Calculated properties

amorphous Al2O3 on an amorphous In3GaZn2O8 substrate, Zn atom (bonded to 4 O at 1.95 to 2.07 Å; 1.3 Å from the defect's centre; 0.7 Å into the amorphous In3GaZn2O8 from the interface) at an In vacancy with added 2 H (charge +1; 1.5 Å into the amorphous In3GaZn2O8 from the interface) in a stack by HSE (remark: one small model of the interface; includes a wider rearrangement of the stack) -> zinc partial atomic charge (IAO scheme, ground state) 1.54 e
amorphous HfO2 on an amorphous InGaZn4O7 substrate, Zn atom (bonded to 3 O at 1.94 to 2.10 Å and 1 Zn at 2.61 Å; 1.7 Å from the defect's centre; 2.6 Å into the amorphous InGaZn4O7 from the interface) at an O vacancy (charge 0; 2.7 Å into the amorphous InGaZn4O7 from the interface) in a stack by HSE (remark: one small model of the interface) -> zinc partial atomic charge (IAO scheme, ground state) 1.34 e
amorphous SiO2 on an amorphous InGaZnO4 substrate, Zn atom (bonded to 3 O at 1.90 to 2.07 Å and 1 N at 2.00 Å; bonded to the added N; 1.1 Å into the amorphous InGaZnO4 from the interface) at an O vacancy with added N (charge -1; at the interface) in a stack by HSE (remark: one small model of the interface; includes a wider rearrangement of the stack) -> zinc partial atomic charge (IAO scheme, ground state) 1.51 e